First-principles data

Q: What does PBEsol give for a kink in the A-type step on the (111) surface of Pt (platinum) (No. 225) (high-index (15 13 23) surface, non-reconstructed, kink separation 12.5 Å, terraces 9.1 Å across, 6-coordinate Pt site (bond cutoff 3.32 Å))?
A: The outward displacement from the bulk site (normal to the vicinal surface) is -0.23 Å, the mean change in its bond lengths from the bulk is -3.8 % and the centre of its occupied d states (relative to the Fermi level) is -2.55 eV.

Task: estimate the transition-state theory on rev-vdW-DF2//r2SCAN+rVV10 result for the reaction OctPO3H2 → C8H18O3P* + H* (by O-H scission; OctPO3H2 = octylphosphonic acid) on clean W(110) (1.48 nm² supercell, gas pressure 10 Pa) (remark: this method missed its lab check on sticking probabilities; crowded by its periodic images).
Answer: Arrhenius activation energy of the reaction from the adsorbed state (250 °C) 0.11 eV, log10 of the rate constant of the reaction from the adsorbed state in s⁻¹ (250 °C) 12.3, log10 of the reverse rate constant in s⁻¹ (250 °C) -3.2 and log10 of the reaction probability per collision (250 °C) 0.0